Crystal; Case; Method; Remark; Activation barrier from the separately adsorbed reactants [eV]
NH3* + Cl* → NH2* + HCl* on IrAl(110) (Al/Ir termination); -; rev-vdW-DF2; "this method missed its lab check; a lower minimum lies just before the saddle"; 1.37
reaction Ru(EtCp)(dmpd)* + H* → Ru(EtCp)* + Hdmpd* on Ru(0001) precovered with 5.0 H per nm²; 1.59 nm² cell, Hdmpd: 2,4-dimethyl-1,3-pentadiene, dmpd: 2,4-dimethylpentadienyl; r²SCAN+rVV10//rev-vdW-DF2; "the same calculation in rev-vdW-DF2 missed its lab check on clean surfaces' barriers; the barrier may be too high, as the path starts above the reactants' lowest state; the search may have missed a lower arrangement of the layer; the barrier may be too low, as DFT didn't follow the whole path; DFT didn't follow the whole path"; 1.29
the reaction CHCCHCHCCH* + O* → CHCCHCHCC* + OH* on Mo(111); -; RPBE//rev-vdW-DF2; -; 1.12
reaction Rh(MeCp)(chd)* + O* → Rh(MeCp)* + cyclo[CH(O)CHCH2CH2CHCH]* on Rh(211); chd: 1,3-cyclohexadiene; r²SCAN+rVV10//rev-vdW-DF2; "the same calculation in rev-vdW-DF2 missed its lab check; the energy of spin polarization is rev-vdW-DF2's; the barrier may be too low, as DFT didn't follow the whole path; a lower minimum lies just before the saddle; DFT didn't follow the whole path; the slab's lower magnetic state isn't used"; 1.63
the reaction Ti(CH3)Cl3* + SiH3* → Ti(CH3)Cl2* + SiH3Cl* on Si-terminated C54-TiSi2(111); -; r²SCAN+rVV10//rev-vdW-DF2; the same calculation in rev-vdW-DF2 missed its lab check; 1.07
reaction NiCp2* + O* → Ni(cyclo[CCHCHCHCH])(Cp)* + OH* on Ni(111); -; rev-vdW-DF2; this method missed its lab check; 1.12
reaction of adsorbed AlF with adsorbed H to form adsorbed Al and adsorbed HF on Al-terminated Al3Ta(110); -; optB88-vdW//rev-vdW-DF2; "the same calculation in rev-vdW-DF2 missed its lab check; a lower path, on which other bonds change too, may exist"; 1.58
adsorbed TiI4 + adsorbed Al → adsorbed TiI3 + adsorbed AlI on Al-terminated Al3Ti(110); -; optB88-vdW//rev-vdW-DF2; the same calculation in rev-vdW-DF2 missed its lab check; 0.28
adsorbed MoI4 + adsorbed Si → adsorbed MoI3 + adsorbed SiI on Si-terminated Mo5Si3(110); -; optB88-vdW//rev-vdW-DF2; the same calculation in rev-vdW-DF2 missed its lab check; 0.44
step in which adsorbed N(CH3)2 and adsorbed NH3 react to give adsorbed HN(CH3)2 and adsorbed NH2 on Hf/N-terminated HfN(100); -; r²SCAN+rVV10//rev-vdW-DF2; "the same calculation in rev-vdW-DF2 missed its lab check; the program warned about an electronic state; a lower minimum lies just before the saddle; the top lies below the separated reactants or products"; -0.14
conversion of adsorbed IrHCl2 and adsorbed hydrogen into adsorbed IrCl2 and adsorbed H2 on Ir(111); -; r²SCAN+rVV10//rev-vdW-DF2; "the same calculation in rev-vdW-DF2 missed its lab check; only an estimate, as no saddle converged"; 1.63
conversion of adsorbed CH2CHCHCHCHCHCC and adsorbed oxygen into adsorbed CHCHCHCHCHCHCC and adsorbed OH on Cu(111); -; rev-vdW-DF2; this method missed its lab check; 0.93